First-principles data

compound	symmetry	method	lowest zone-center optical phonon frequency (negative if imaginary) [cm-1]
Ge$_3$Si	C2/m	DFT-PBE	83.59